First-principles data

reaction Mo(acac)3(g) + 27/10 SiH4(g) → Mo(s) + 27/10 SiH3OC(CH3)(CHC(CH3)(O))(g) + 3/10 CO2(g) + 6/5 CH4(g), acac: acetylacetonate by ωB97M(2) with measured sublimation enthalpies (remark: the same calculation in ωB97M-V missed its lab check) => ΔH(298 K) of reaction -1.26 eV